Calculated properties

Compound, Space group, Functional, Result
Co₂MnFe, P4/mmm, vdW-DF2, density of states within about 0.4 eV of the Fermi level 0.700 states/eV per atom; spin polarisation near the Fermi level 23.02 %; highest zone-centre vibration of the computed cell 283.3 cm⁻¹; largest spin moment on one atom 3.026 μB
Nb3C2P, P63/mmc, DFT (r2SCAN), density of states within about 0.4 eV of the Fermi level 0.444 states/eV per atom
Ca₄RuIrRh₂N₄, Fmmm, hybrid DFT (HSE06), density of states within about 0.4 eV of the Fermi level 0.334 states/eV per atom; highest zone-centre vibration of the computed cell 805.1 cm⁻¹; energy of mixing from Ca2IrRhN2 and Ca2RuRhN2 in the Pmmm structure 1.444 meV/atom
V3Ta2WC6, P4mm, HSE12, density of states within about 0.4 eV of the Fermi level 0.305 states/eV per atom
ordered ScTiSi₀.₅Ge₀.₅, Imma, vdW-DF3-opt2, density of states within about 0.4 eV of the Fermi level 0.903 states/eV per atom; energy of mixing from ScTiSi and ScTiGe in the P4/nmm structure 0.276 meV/atom
Sc2SbS, C2/m, hybrid DFT (HSE06), density of states within about 0.4 eV of the Fermi level 0.361 states/eV per atom
Ni6SnSb, P-6m2, optPBE-vdW, density of states within about 0.4 eV of the Fermi level 0.852 states/eV per atom; shear modulus (Hill average) 57.85 GPa; Young's modulus (Hill average) 154.6 GPa; highest zone-centre vibration of the computed cell 245.8 cm⁻¹; energy of mixing from Ni3Sn and Ni3Sb in the P63/mmc structure -3.119 meV/atom; Poisson's ratio (Hill average) 0.336
Zr₄Ta₄CuAu₃, I4mm, r2SCAN+D3(BJ)-ATM, density of states within about 0.4 eV of the Fermi level 0.782 states/eV per atom
Co₂NiAl, P4/mmm, PBEsol+SOC, "density of states within about 0.4 eV of the Fermi level 1.137 states/eV per atom; largest spin moment on one atom 1.370 μB; largest orbital moment on one atom, in size 0.077 μB"
Sc₃Pt₂Ga, Immm, DFT (r2SCAN), density of states within about 0.4 eV of the Fermi level 0.520 states/eV per atom; highest zone-centre vibration of the computed cell 312.0 cm⁻¹
TaW₂MoSi₈, Cmmm, DFT (r2SCAN), density of states within about 0.4 eV of the Fermi level 0.192 states/eV per atom
HfGaSb, P4/nmm, DFT (LDA), density of states within about 0.4 eV of the Fermi level 0.726 states/eV per atom
Mn₂FePt₉, P3̄m1, DFT (LDA), density of states within about 0.4 eV of the Fermi level 0.914 states/eV per atom; spin polarisation near the Fermi level 0.89 %; largest spin moment on one atom 3.548 μB
ordered In₂.₅Al₀.₅N₂As, P3m1, WC, density of states within about 0.4 eV of the Fermi level 0.163 states/eV per atom
ordered LaZnAl₂Si₀.₅Ge₀.₅, Amm2, hybrid DFT (HSE06), density of states within about 0.4 eV of the Fermi level 0.393 states/eV per atom; highest zone-centre vibration of the computed cell 326.6 cm⁻¹
Hf2Zr2SeS4Te3, Pm, rVV10, density of states within about 0.4 eV of the Fermi level 0.195 states/eV per atom; highest zone-centre vibration of the computed cell 296.1 cm⁻¹